Calculated properties

NbFeSb (space group F-43m) / rVV10 / volume: 18.2 A^3/atom
ordered Ga2S1.5Te1.5 (space group C2/m) / rVV10 / volume: 24.9 A^3/atom